Computed values

crystal  symmetry  theory  result  measured
monoclinic Li2GaMoO4  P2/c, #13  r²SCAN+U  formation energy -2.15 eV/atom  -
C15 TaV2  Fd-3m  r²SCAN  net magnetic moment 0.00 μB/atom  -
CdS2O7  C2  a learned potential  height above the crystal of the lowest other structure that a search finds, as a learned potential, and not DFT, relaxes both -15 meV per atom  -
trigonal Cs2LiCrI6  P-3m1, #164  r²SCAN+rVV10  volume 38.2 Å³/atom  -
half-Heusler MnCoSb  F-43m, #216  PBE  volume 16.4 Å³/atom  -
hexagonal YZrI6  P-62m, #189  HSE06  calculated least direct gap 1.66 eV  -
orthorhombic Lu2Rh3Ge  Cmcm, #63  r²SCAN  net magnetic moment 0.00 μB/atom  -
MgSe  I-43m  r²SCAN+rVV10  calculated band gap 3.22 eV  MgSe (zinc blende, F-43m): band gap = 4.05 eV (300 K)